At the LAK on r2SCAN+rVV10 geometries level, HfS2 (P-3m1) with P on 5.56% of the S sites (1.7×10²¹ cm⁻³) (bulk layered crystal, periodic array of neutral dopants, at the undoped r2SCAN+rVV10 lattice, no spin-orbit coupling) (remark: not checked against measurements) shows an energy shift of the bottom of the conduction band on doping, with the cores of the host atoms lined up of 0.061 eV, a spectral weight retained by the conduction band edge of 99 %, a P character of the CBM of 1.7 % and a minority-spin CBM minus majority-spin CBM of 0.019 eV. At the PBEsol level, O diffusion along the Σ9 (221)[1-10] symmetric tilt grain boundary in fcc Ir (remark: the same calculation in r2SCAN missed its lab check) shows an activation energy for diffusion along [1-10] (including any defect formation energy) of 0.20 eV, an activation energy for diffusion along [11-4] (including any defect formation energy) of 2.09 eV, an activation energy difference relative to bulk diffusion, along the easiest direction of -2.45 eV and an activation energy of the triple product sδD_gb minus that of bulk diffusion (easiest direction) of -3.44 eV.